formula; symmetry; case; theory; remark; result
Ta4CoP; I422; neutral P monovacancy (V(P)), 24-atom cell, from the pure elements; PBEsol; -; formation energy 5.59 eV
Y2Pd3ZnSi4; P-4m2; Cu dopant on a Pd site (Cu(Pd)) (5-fold site), 1 in 12; PBEsol; -; substitution energy 0.92 eV
ordered CaPt2Ga1.5Al0.5; P-4m2; -; rev-vdW-DF2; -; density of states within about 0.4 eV of the Fermi level 0.415 states/eV per atom
SrPdMnGe2; I-4m2; (100) face, 4.3 Å film; r²SCAN; -; "density of states within about 0.2 eV of the Fermi level 0.517 states/eV per atom; spin polarisation near the Fermi level 6.15 %; largest spin moment on one atom 3.921 μB"
ScHfIr2; P4/mmm; -; PET-MAD-S 1.6 (machine-learned potential); without LO-TO splitting; highest zone-center phonon 273 cm⁻¹
Ba3ScHf2O9; P-3m1; neutral O monovacancy (V(O)) (next to 1 Hf and 1 Sc), 30-atom cell, from the pure elements; PBEsol; doubtful; formation energy 0.47 eV
Nb4RuRhAl6; P-3m1; -; r²SCAN; -; formation energy -0.61 eV per atom
ordered In0.25Ga0.75Te0.25Se0.75; P3m1; Cl dopant on a Se site (Cl(Se)) (site 2 of 3), 1 in 12; LDA; doubtful: the moment doesn't fit the electron count, so bands are partly filled on this k-mesh; "net spin moment of the cell 0.555 μB; largest spin moment on one atom 0.123 μB"
fluorite-type CoSi2; -; Be dopant on a Si site (Be(Si)), 1 in 32; HSE06; doubtful; substitution energy 1.41 eV
In2AlN2P; C2; -; PBEsol; doubtful: it relaxed to a cell whose proportions differ from the given one's by over 8%; density of states within about 0.4 eV of the Fermi level 0.107 states/eV per atom
TiRh2Pd; P4/mmm; -; r²SCAN+SOC; -; density of states within about 0.4 eV of the Fermi level 0.791 states/eV per atom
Nb2Te3; C2/m; (010) surface, 3.6 Å film; PBEsol; -; ionization energy 4.65 eV
PdNi2S4; I41/amd; Zn dopant on a Ni site (Zn(Ni)), 1 in 8; PBEsol; -; "lattice constant a 6.781 Å; lattice constant c 9.600 Å; mean distance from the doped site to its 6 nearest neighbours 2.407 Å; change in volume per atom 1.770 %"
α-cristobalite-type BeF2; -; Cl dopant on a F site (Cl(F)), 1 in 16; PBEsol; -; substitution energy 2.79 eV
SnGeTe2; Cmcm; -; optB88-vdW; doubtful: it includes the strain energy of another functional's geometry; energy of mixing from GeTe and SnTe in the I4/mmm structure 7.145 meV/atom
In6AlP5Sb2; P1; neutral O interstitial, 28-atom cell, from the pure elements; SevenNet-0 (machine-learned potential); -; formation energy -2.10 eV
V3Mo2Ru; P4/mmm; (101) face, 11.4 Å film; optB88-vdW; doubtful: it includes the strain energy of another functional's geometry; surface energy 3.10 J/m²
Nb5W; C2/m; -; HSEsol; -; density of states within about 0.4 eV of the Fermi level 0.997 states/eV per atom
KN3; R-3m; (11-20) face, 4.1 Å film; optB88-vdW; -; surface energy 0.27 J/m²
Sc2Pt4AlGe; Amm2; (010) surface, 3.5 Å film; MACE-MPA-0 (machine-learned potential); -; surface energy 1.38 J/m²
TiFe2Al; P4/mmm; neutral Ti monovacancy (V(Ti)), 32-atom cell; r²SCAN; doubtful; "mean outward shift of the defect site's first shell of neighbours -0.259 Å; largest shift of a host atom 0.260 Å"
Sn2Ge6Se6TeS; Imm2; -; HSE06; doubtful: the cell and its end members may not have kept one structure; energy of mixing from SnGe3Se3Te and SnGe3Se3S in the Amm2 structure 4.949 meV/atom
Mg6TeSe5; C2/m; -; PBEsol; -; static dielectric constant 19.7
CrB-type ScSi; -; Fe dopant on a Sc site (Fe(Sc)), 1 in 14; r²SCAN; -; "lattice constant a 3.955 Å; lattice constant b 9.832 Å; lattice constant c 3.653 Å; mean distance from the doped site to its 7 nearest neighbours 2.737 Å; change in volume per atom -1.813 %"
Y2Zn3Ge; Fmmm; neutral Ge monovacancy (V(Ge)), 36-atom cell; r²SCAN; -; "mean outward shift of the defect site's first shell of neighbours -0.054 Å; largest shift of a host atom 0.072 Å"
ordered GaAs0.5Sb0.5; P21; -; r²SCAN; -; "lattice constant a 4.046 Å; lattice constant b 7.492 Å; lattice constant c 5.843 Å; density 6.636 g/cm³; mean distance to the nearest neighbour 2.658 Å; β of the conventional cell 108.2 °"
Pt5SnP; P4/mmm; Ir dopant on a Pt site (Ir(Pt)) (11-fold site), 1 in 20; AM05; -; density of states within about 0.4 eV of the Fermi level 0.334 states/eV per atom
ordered Li3PTe1.5Se2.5; P1; -; BLYP; -; volume 27.9 Å³ per atom
Zr2Ti2CN3; R3m; -; WC; -; theoretical band gap 0.00 eV
Co2PtNi3Al6; P2/m; (100) face, 12.2 Å film; r²SCAN; -; work function 4.76 eV
CaIrAl5Ga; P4mm; -; LDA; doubtful: it includes the strain energy of another functional's geometry; formation energy -0.51 eV per atom
Ta3WS7Se; Cm; neutral N at an interstitial site (N(i)), 36-atom cell; rev-vdW-DF2; -; density of states within about 0.4 eV of the Fermi level 0.429 states/eV per atom